r2SCAN+rVV10 gives chalcopyrite silver indium ditelluride a shear modulus of elasticity of 14 GPa and a Young's modulus of 37 GPa.
DFT (r2SCAN) gives Tm3Bi13O24 (thulium bismuth oxide) in P1, no. 1 a shear modulus of elasticity of 39 GPa and a Young's modulus of 98 GPa.
r2SCAN+rVV10 predicts that SrWO4 in I41/amd has a shear modulus of elasticity of 23 GPa and a Young's modulus of 62 GPa.
DFT (r2SCAN) predicts that Zr4MnBi2 in I4/mcm has a shear modulus of elasticity of 48 GPa and a Young's modulus of 118 GPa.
DFT (r2SCAN) gives CeNb2C3 (cerium niobium carbide) in P-3m1, no. 164 a shear modulus of elasticity of 139 GPa and a Young's modulus of 349 GPa.
DFT (r2SCAN) predicts that NaLaMgTeO6 in Pc, no. 7 has a shear modulus of elasticity of 74 GPa and a Young's modulus of 188 GPa.
DFT (r2SCAN) predicts that Ta2S in Pbcm has a shear modulus of elasticity of 78 GPa and a Young's modulus of 202 GPa.
DFT (r2SCAN) gives Ni5AlSi (nickel aluminum silicide) in P4/mmm, no. 123 a shear modulus of elasticity of 82 GPa and a Young's modulus of 216 GPa.
DFT (r2SCAN) gives K3AgMg4(PO4)4·4H2O in P1, no. 1 a shear modulus of elasticity of 27 GPa and a Young's modulus of 69 GPa.
DFT (r2SCAN) gives Ba4Sc3O8 (barium scandium oxide) in I4/mmm, no. 139 a shear modulus of elasticity of 55 GPa and a Young's modulus of 139 GPa.
DFT (r2SCAN) gives TaWN2 in R-3m a shear modulus of elasticity of 177 GPa and a Young's modulus of 450 GPa.
r2SCAN+rVV10 gives BaLa9As8SeS in Pmmm, no. 47 a shear modulus of elasticity of 42 GPa and a Young's modulus of 104 GPa.